{"compound": "trigonal Li6NCl3", "space_group": "#164", "method": "PET-OMat-S (machine-learned potential)", "minimum optical phonon frequency ω_min at the Γ point (imaginary modes negative) [cm⁻¹]": 81.89}
{"compound": "tetragonal MnFe4Ni5", "space_group": "#83", "method": "MEAM (force field)", "minimum optical phonon frequency ω_min at the Γ point (imaginary modes negative) [cm⁻¹]": 130.6}
{"compound": "ScZrRh2", "space_group": "Fm-3m", "method": "GGA-PBEsol", "minimum optical phonon frequency ω_min at the Γ point (imaginary modes negative) [cm⁻¹]": 124.3}
{"compound": "orthorhombic TiNb3Ga2", "space_group": "#65", "method": "PET-OMAD-S (machine-learned potential)", "minimum optical phonon frequency ω_min at the Γ point (imaginary modes negative) [cm⁻¹]": 119.5}
{"compound": "rhombohedral Zr2TaMoC4", "space_group": "#160", "method": "GGA-PBEsol", "minimum optical phonon frequency ω_min at the Γ point (imaginary modes negative) [cm⁻¹]": 105.8}
{"compound": "Pt3Pd2Ga", "space_group": "C2/m", "method": "GGA-PBEsol", "minimum optical phonon frequency ω_min at the Γ point (imaginary modes negative) [cm⁻¹]": 50.40}
{"compound": "ScAg3Zn2", "space_group": "P63/mmc", "method": "GGA-PBEsol", "minimum optical phonon frequency ω_min at the Γ point (imaginary modes negative) [cm⁻¹]": 45.22}
{"compound": "tetragonal AgZnGa", "space_group": "#107", "method": "PET-OMAD-S (machine-learned potential)", "minimum optical phonon frequency ω_min at the Γ point (imaginary modes negative) [cm⁻¹]": 104.8}
{"compound": "Ti6N2O", "space_group": "P-31m", "method": "GGA-PBEsol", "minimum optical phonon frequency ω_min at the Γ point (imaginary modes negative) [cm⁻¹]": 188.4}
{"compound": "rhombohedral IrRh2NiAl4", "space_group": "#166", "method": "GGA-PBEsol", "minimum optical phonon frequency ω_min at the Γ point (imaginary modes negative) [cm⁻¹]": 126.0}
{"compound": "cubic CrAsTe", "space_group": "#198", "method": "GGA-PBEsol", "minimum optical phonon frequency ω_min at the Γ point (imaginary modes negative) [cm⁻¹]": 82.99}
{"compound": "monoclinic Cs5H4Br", "space_group": "#12", "method": "GGA-PBEsol", "minimum optical phonon frequency ω_min at the Γ point (imaginary modes negative) [cm⁻¹]": 26.82}
{"compound": "rhombohedral CoPtNiAl", "space_group": "#160", "method": "EAM (force field)", "remark": "doubtful: it relaxed to a cell whose proportions differ from the given one's by over 8%", "minimum optical phonon frequency ω_min at the Γ point (imaginary modes negative) [cm⁻¹]": 65.80}
{"compound": "LaYCu2", "space_group": "Fm-3m", "method": "PET-OMat-S (machine-learned potential)", "minimum optical phonon frequency ω_min at the Γ point (imaginary modes negative) [cm⁻¹]": 67.83}
{"compound": "tetragonal CaIrNiP2", "space_group": "#119", "method": "GGA-PBEsol", "minimum optical phonon frequency ω_min at the Γ point (imaginary modes negative) [cm⁻¹]": 95.81}
{"compound": "La6PtSe5", "space_group": "C2/m", "method": "PET-OMat-S (machine-learned potential)", "minimum optical phonon frequency ω_min at the Γ point (imaginary modes negative) [cm⁻¹]": 69.25}